DFT results

Task: estimate the r²SCAN result for Sr4Ag2Au5 [P2/m].
Answer: average Bader volume of Sr 19.4 Å3, average Bader volume of Ag 27.2 Å3 and average Bader volume of Au 31.9 Å3

Task: estimate the r²SCAN result for Cu2CdGeSe3S [Cm].
Answer: average Bader volume of Cu 15.0 Å3, average Bader volume of Cd 21.0 Å3, average Bader volume of Ge 15.9 Å3, average Bader volume of Se 28.6 Å3 and average Bader volume of S 24.9 Å3